Computed values

[optB88-vdW//r2SCAN+rVV10] bare (0001) face of ruthenium, reaction Ru(acac)2(CO)2 → Ru(acac)2(CO)* + CO* (Ru(acac)2(CO)2 = bis(acetylacetonato)dicarbonylruthenium) at a full inhibitor layer of bis(dimethylamino)dimethylsilane (bound by SiMe2(NMe2)2 → SiC6H17N2* + ½ H2; 1.9 per nm²), less one molecule per cell,, surface cell area 1.57 nm² (remark: not checked against measurements): transition-state level, with the zero of energy at the separated reactants = -2.21 eV, activation barrier relative to the adsorbed state = 0.10 eV, ΔETS, inhibited minus uninhibited surface, each at its best site = 0.66 eV, reaction energy to the adsorbed products, relative to the separated reactants = -2.70 eV
[rev-vdW-DF2//r2SCAN+rVV10] OH-terminated amorphous SiO2 (4.1 OH nm⁻²), reaction RuCpEt(CO)2 → Ru(C5H5)Et(CO)* + CO (RuCpEt(CO)2 = dicarbonyl(cyclopentadienyl)(ethyl)ruthenium) at a full inhibitor layer of bis(dimethylamino)dimethylsilane (bound by SiMe2(NMe2)2 + H* → SiC4H12N* + C2H7N; 2.1 per nm²), surface cell area 1.45 nm² (remark: not checked against measurements; from a constrained structure, not a true saddle; one patch of a glass that a learned potential made; the slab has a lower form): transition-state level, with the zero of energy at the separated reactants = 2.29 eV, activation barrier relative to the adsorbed state = 3.01 eV, ΔETS, inhibited minus uninhibited surface, each at its best site = 0.88 eV
[r2SCAN+rVV10] bare (110) face of tungsten, reaction Mo(NMe2)4 → C8H23MoN4* + H* (by C-H scission; Mo(NMe2)4 = tetrakis(dimethylamido)molybdenum) at a full inhibitor layer of aniline (bound by aniline → C6H6N* + ½ H2; 2.7 per nm²), surface cell area 1.48 nm² (remark: not checked against measurements; the inhibitors move aside, over an unknown barrier): transition-state level, with the zero of energy at the separated reactants = 0.20 eV, activation barrier relative to the adsorbed state = 1.01 eV, ΔETS, inhibited minus uninhibited surface, each at its best site = 4.59 eV, reaction energy to the adsorbed products, relative to the separated reactants = -0.43 eV
[HSE06-D3(BJ)//r2SCAN+rVV10] OH-terminated amorphous Al2O3 (7.2 OH nm⁻²), reaction C10H23OSi* + H2 → C10H24OSi + H* at a full inhibitor layer of (dimethylamino)dimethyl(octyl)silane (bound by SiMe2(nOct)(NMe2) + H* → SiC10H23* + C2H7N; 2.7 per nm²), surface cell area 1.11 nm² (remark: r2SCAN+rVV10 missed its lab check on layers' densities and losses; crowded by its periodic images; one patch of a glass that a learned potential made; the slab has a lower form): transition-state level, with the zero of energy at the separated reactants = 1.63 eV
[optB88-vdW//r2SCAN+rVV10] clean TiN(100) surface, reaction Ir(acac)3 → IrC5H7O2* + C5H7O2* + C5H7O2* (in which further bonds part too; Ir(acac)3 = tris(acetylacetonato)iridium), surface cell area 1.78 nm² (remark: r2SCAN+rVV10 missed its lab check on barriers; a structure isn't fully relaxed): transition-state level, with the zero of energy at the separated reactants = -3.39 eV
[rev-vdW-DF2//r2SCAN+rVV10] bare (111) face of rhodium, reaction [C4H9S]* + Hf(NMe2)4 → NMe2* + [C4H9S]Hf(NMe2)3 (Hf(NMe2)4 = tetrakis(dimethylamido)hafnium) at a full inhibitor layer of butanethiol (bound by BuSH → C4H9S* + ½ H2; 7.0 per nm²), surface cell area 0.99 nm² (remark: not checked against measurements; a surface atom is drawn up, over an unknown barrier; an inhibitor lifts off the surface, over an unknown barrier; from a constrained structure, not a true saddle; its electronic state is in doubt; r2SCAN+rVV10's magnetism here may be an artefact): transition-state level, with the zero of energy at the separated reactants = 3.27 eV, activation barrier relative to the adsorbed state = 3.70 eV
[HSE06-D3(BJ)//r2SCAN+rVV10] hydroxylated monoclinic HfO2(-111) surface with 2.3 terminal and 2.3 bridging OH groups per nm², reaction O-H* + MoO2Cl2 → O-MoO2Cl* + HCl at a full inhibitor layer of (dimethylamino)trimethylsilane (bound by SiMe3(NMe2) + H* → SiC3H9* + C2H7N; 3.1 per nm²), surface cell area 1.31 nm² (remark: not checked against measurements; from a constrained structure, not a true saddle; the products lie above the transition state): transition-state level, with the zero of energy at the separated reactants = 1.04 eV, ΔETS, inhibited minus uninhibited surface, each at its best site = 3.03 eV
[optB88-vdW//r2SCAN+rVV10] bare Pt(111), reaction Ru(EtCp)(NC4H4) → Ru(EtCp)* + NC4H4* (Ru(EtCp)(NC4H4) = (ethylcyclopentadienyl)(pyrrolyl)ruthenium), 1.07 nm² cell (remark: r2SCAN+rVV10 missed its lab check on barriers; its electronic state is in doubt): transition-state level, with the zero of energy at the separated reactants = -1.44 eV
[RPBE//r2SCAN+rVV10] bare (111) face of copper, reaction C4H11O3Si* + H2O → Si(nBu)(OH)3 + OH* at a full inhibitor layer of butyltrihydroxysilane (bound by Si(nBu)(OH)3 → SiC4H11O3* + ½ H2; 5.4 per nm²), surface cell area 1.48 nm² (remark: r2SCAN+rVV10 missed its lab check on layers' densities and losses; a higher saddle may lie on the way; a lower path may exist): transition-state level, with the zero of energy at the separated reactants = 0.82 eV, largest step barrier relative to a minimum on the path = -0.04 eV
[r2SCAN+rVV10] amorphous-like RuO2 layer on Ru(0001) with 3.8 surface OH per nm² (modelling Ru's native oxide), reaction O-H* + Ru(EtCp)2 → O-Ru(EtCp)* + EtCpH (Ru(EtCp)2 = bis(ethylcyclopentadienyl)ruthenium) at a full inhibitor layer of bis(dimethylamino)dimethylsilane (bound by SiMe2(NMe2)2 + H* → SiC4H12N* + C2H7N; 1.9 per nm²), less one molecule per cell,, surface cell area 1.57 nm² (remark: not checked against measurements; one patch of a glass that a learned potential made): transition-state level, with the zero of energy at the separated reactants = 0.63 eV, ΔETS, inhibited minus uninhibited surface, each at its best site = 0.35 eV, reaction energy to the adsorbed products, relative to the separated reactants = 0.33 eV, overall reaction energy, separated reactants to separated products = 0.43 eV
[optB88-vdW//r2SCAN+rVV10] amorphous MoO3 slab with a surface OH density of 4.1 per nm², modeling the native oxide on molybdenum, reaction O-[C5H5N]* + MoO2Cl2 → O-MoOCl2(O[C5H5N])* at a full inhibitor layer of pyridine (bound by pyridine → C5H4N* + H*; 2.0 per nm²), less one molecule per cell,, surface cell area 1.46 nm² (remark: not checked against measurements; a lower path may exist; a structure isn't fully relaxed; from a constrained structure, not a true saddle; its electronic state is in doubt; one patch of a glass that a learned potential made): transition-state level, with the zero of energy at the separated reactants = 1.23 eV, activation barrier relative to the adsorbed state = 2.41 eV
[r2SCAN+rVV10] hydroxylated hexagonal La2O3(0001) (10.0 OH/nm²), reaction [C4H9S]* + HfCl4 → Cl* + [C4H9S]HfCl3 at a full inhibitor layer of butanethiol (bound by BuSH + OH* → C4H9S* + H2O; 5.8 per nm²), less one molecule per cell,, surface cell area 1.20 nm² (remark: not checked against measurements; from a constrained structure, not a true saddle; other bonds change too; the slab has a lower form; the surface has many forms, and lower ones may exist; the true top may be higher): transition-state level, with the zero of energy at the separated reactants = 0.26 eV, activation barrier relative to the adsorbed state = 0.82 eV
[rev-vdW-DF2//r2SCAN+rVV10] bare (110) face of molybdenum, reaction MoO2Cl2 → MoOCl2* + O* at a full inhibitor layer of CF3C2H4SH (bound by CF3C2H4SH → C3H4SF3* + ½ H2; 5.9 per nm²), less one molecule per cell,, surface cell area 1.54 nm² (remark: not checked against measurements; the inhibitors move aside, over an unknown barrier; the reference layer relaxed to a lower form; the top may be a constrained point on the way into the layer): transition-state level, with the zero of energy at the separated reactants = 0.70 eV, ΔETS, inhibited minus uninhibited surface, each at its best site = 5.34 eV
[optB88-vdW//r2SCAN+rVV10] amorphous Si3N4, surface groups: 4.3 NH2/nm² + 4.3 NH/nm², reaction N-H* + Hf(NMe2)4 → N-Hf(NMe2)3* + HNMe2 (Hf(NMe2)4 = tetrakis(dimethylamido)hafnium) at a full inhibitor layer of phenol (bound by phenol → C6H5O* + H*; 1.7 per nm²), less one molecule per cell,, surface cell area 1.16 nm² (remark: not checked against measurements; its edge-sharing tetrahedra may be unusually reactive; one patch of a glass that a learned potential made; the slab has a lower form): transition-state level, with the zero of energy at the separated reactants = -0.91 eV, activation barrier relative to the adsorbed state = 0.41 eV, ΔETS, inhibited minus uninhibited surface, each at its best site = 0.03 eV, reaction energy to the adsorbed products, relative to the separated reactants = -1.50 eV, overall reaction energy, separated reactants to separated products = -1.30 eV
[r2SCAN+rVV10] bare (111) face of iridium, reaction [C5H14NSi]* + Hf(NMe2)4 → NMe2* + [C5H14NSi]Hf(NMe2)3* (Hf(NMe2)4 = tetrakis(dimethylamido)hafnium) at a full inhibitor layer of (dimethylamino)trimethylsilane (bound by SiMe3(NMe2) → SiC5H14N* + ½ H2; 1.9 per nm²), surface cell area 1.59 nm² (remark: not checked against measurements): transition-state level, with the zero of energy at the separated reactants = 1.18 eV, activation barrier relative to the adsorbed state = 2.07 eV, reaction energy to the adsorbed products, relative to the separated reactants = 0.62 eV